a 3-atom Rh cluster on bare α-MoO3(010), lowest form found, unreacted with the surface
functional: DFT-PBEsol
remark: the same calculation in r2SCAN+rVV10 missed its lab check
cluster binding energy per atom vs. separated adatoms on the surface (positive = bound): 0.41 eV
excess energy per atom relative to the bulk metal: 2.04 eV
E<sub>b</sub> = (E<sub>slab</sub> + n E<sub>atom</sub> − E<sub>cluster</sub>/slab)/n: 4.63 eV

adsorbed Cu cluster of size n = 3 on Ir(111), most stable structure located, not reacted with the substrate
functional: RPBE
remark: the same calculation in r2SCAN+rVV10 missed its lab check
cluster binding energy per atom vs. separated adatoms on the surface (positive = bound): 0.14 eV
adatom detachment energy (one atom, final state an isolated adatom): 0.31 eV
excess energy per atom relative to the bulk metal: 0.15 eV
E<sub>b</sub> = (E<sub>slab</sub> + n E<sub>atom</sub> − E<sub>cluster</sub>/slab)/n: 2.88 eV

a 5-atom Cu cluster on Si(100)-(2×1), with one OH and one H on each dimer, and every OH on the same side of the row, lowest form found, unreacted with the surface
functional: r2SCAN+rVV10
remark: this method missed its lab check; an atom lies within the surface; includes the cost of raising sunken adatoms to the surface; rests on an intact structure that is metastable against reacting with the surface
cluster binding energy per atom vs. separated adatoms on the surface (positive = bound): 0.56 eV

adsorbed Ni cluster of size n = 3 on Cu(100), most stable structure located, not reacted with the substrate
functional: r2SCAN+rVV10
remark: this method missed its lab check
cluster binding energy per atom vs. separated adatoms on the surface (positive = bound): 0.42 eV
adatom detachment energy (one atom, final state an isolated adatom): 0.64 eV
excess energy per atom relative to the bulk metal: 1.00 eV
E<sub>b</sub> = (E<sub>slab</sub> + n E<sub>atom</sub> − E<sub>cluster</sub>/slab)/n: 3.85 eV